[DFT (r2SCAN)] La₃₁Y in Pm3̄m: ΔEf = 0.01 eV/atom
[hybrid DFT (HSE06)] Ca₂ZrO₄ in Pbam: ΔEf = -3.31 eV/atom
[DFT (r2SCAN)] LaNd₃Ga₄O₁₂ in Pm: ΔEf = -2.94 eV/atom
[DFT (r2SCAN)] ZrMn₆AlSn₅ in P6̄m2: ΔEf = -0.17 eV/atom
[DFT (r2SCAN)] LiLa₂Ni₄Ge₃ in P4̄m2: ΔEf = -0.60 eV/atom
[hybrid DFT (HSE06)] BaCa₇Sn₁₆O₄₀ in Fmm2: ΔEf = -1.96 eV/atom
[r2SCAN+rVV10] Hf₃Ni₄As₄ in Immm: ΔEf = -0.75 eV/atom
[r2SCAN+rVV10] GaTe in I4/mmm: ΔEf = -0.20 eV/atom [experimental value: GaTe (C2/m): formation enthalpy -78.8 kJ/mol (298 K, calorimetry)]
[DFT (r2SCAN)] Ca4PtO6 in R-3c: ΔEf = -2.58 eV/atom
[r2SCAN+rVV10] TiSn₂S₄ in Pbam: ΔEf = -0.91 eV/atom
[DFT (r2SCAN)] Sr7Au5 in C2/m: ΔEf = -0.68 eV/atom
[DFT (r2SCAN)] Er3PdGe3 in C2/m, no spin: ΔEf = -0.78 eV/atom
[DFT (r2SCAN)] Nb₅Sn in P3̄m1: ΔEf = -0.11 eV/atom
[r2SCAN+rVV10] Zr₂CuSb₃ in P2₁/m: ΔEf = -0.54 eV/atom
[DFT (r2SCAN)] BiInTe in Pnma: ΔEf = -0.33 eV/atom
[DFT (r2SCAN)] GdNi₂Ge₂ in I4/mmm: ΔEf = -0.69 eV/atom